Calculated properties

| formula | space group | method | density of states within about 0.2 eV of the Fermi level [states/eV per atom] |
|---|---|---|---|
| Mn3Co2 | C2/c | r²SCAN | 1.299 |